DFT-r2SCAN run on BP (F-43m) at 6.25% C occupancy of the B site (2.7×10²¹ C atoms per cm³), neutral dopants on a regular lattice, r2SCAN cell of the dopant-free crystal, SOC off (remark: not checked against measurements) finished: ratio of doped to pristine band group velocity at the Fermi level, with supercell folding corrected for = 0.97, spectral weight of the band crossing EF after unfolding = 81 %, carbon admixture in the band at the Fermi energy = 7.3 %, projected weight of the undoped band on the atom to be replaced, at the Fermi surface = 2.3 %